crystal	case	method	remark	core-level Hf 4f7/2 binding-energy shift (relative to the substrate's own line) [eV]
hydroxylated monoclinic HfO$_2$($\bar{1}$11) surface (2.3 terminal OH/nm², 2.3 bridging OH/nm²)	surface Hf atom (bonded to 6 O, and to O of the adsorbate; 1.8 Å below the adsorbate-free surface's top heavy atom) beside intact adsorbed MeOH, surface coverage 0.76 nm⁻²	HSE06 ΔSCF on r2SCAN+rVV10 geometries	its lab check passed, but had no case like this; less sure for a transition metal in a compound	0.19